First-principles data

compound	space group	system	functional	result
InAlPSb	R3m, No. 160	-	PET-OMat-S (machine-learned potential)	volume 28.0 Å³/atom
TiP-type ZrAs	P63/mmc	-	DFT-PBE	density of states within about 0.4 eV of the Fermi level 0.357 states/eV per atom
Cd2SeS	Pmn21	(100) surface, 4.3 Å film	HSE06@PBE	electron affinity 3.63 eV
Cd5ZnS3Se3	P3m1	Sb substituting for S (next to 4 Cd), 1 in 9	MACE-MPA-0 (machine-learned potential)	substitution energy 1.72 eV